Computed values

Formula; Symmetry; Functional; Remark; Result
Tb4Hf3O12; P-1; HSE; 4f levels left out; calculated E_g^dir 6.03 eV
MgGa2SnAs4 (magnesium gallium tin arsenide); I-42m, no. 121; r2SCAN+rVV10; -; largest eigenvalue of κ_lat (r2SCAN, phonon BTE, T = 300 K) 16.33 W/m·K